First-principles data

La<sub>3</sub>CrO in Pm-3m
functional: PBEsol
magnetization M: 0.7 μ_B/atom